First-principles data

Crystal, Space group, System, Functional, Remark, Result
Σ43 (556)[1-10] symmetric tilt grain boundary in bcc Ta, -, -, r2SCAN, a lower structure may exist; may depend on the cell's size, "radius of the largest interstitial hole, to the nearest nucleus 2.13 Å"
3C-SiC, No. 216, "As_{C} center, q = +1, defect density 1×10²⁰ cm⁻³, without phonon-carrier scattering", PBEsol (partly with r2SCAN force constants) + T-matrix and Boltzmann transport, the same calculation in r2SCAN missed its lab check on dopants that give free carriers, mean phonon-defect scattering rate from the mass change alone (2 THz) 0.45 ns⁻¹; mean phonon-defect scattering rate from the mass change alone (3 THz) 3.1 ns⁻¹; mean phonon-defect scattering rate from the mass change alone (4 THz) 16 ns⁻¹; mean phonon-defect scattering rate from the mass change alone (6 THz) 230 ns⁻¹; mean phonon-defect scattering rate from the mass change alone (8 THz) 91 ns⁻¹; mean phonon-defect scattering rate from the mass change alone (12 THz) 67 ns⁻¹